AgCd2AlO4 (100) surface (I-42m), film 12.6 angstroms in thickness by DFT (LDA) → electron affinity 6.72 eV
K2PbSSe (010) surface (P2_1/m), film 6.5 angstroms in thickness by hybrid DFT (HSE06) → electron affinity 1.45 eV
HgGeS, thin (11-20)-oriented layer, ca. 9 Å thick, outermost germanium exchanged for silicon by hybrid DFT (HSE06) → electron affinity 4.55 eV
ZrS2 (Fd-3m), (001) surface, 7.7 Å film by r2SCAN+SOC → electron affinity 5.08 eV
HfSn2S3Se3, neutral Sn-on-S antisite defect (Sn_S) (next to 3 Sn) in a sheet, 27 atoms/cell by DFT (r2SCAN) (remark: doubtful) → electron affinity 5.26 eV
Ba2AuSb (Fm-3m), (110) surface, 14.3 Å film by r2SCAN+D3(BJ) → electron affinity 2.45 eV
Pb2SSe (101) surface (P4/nmm), film 12.3 angstroms in thickness by DFT-PBEsol → electron affinity 3.95 eV
AgCuF6 (11-20) surface (R-3), film 7.9 angstroms in thickness by hybrid DFT (HSE06) → electron affinity 8.90 eV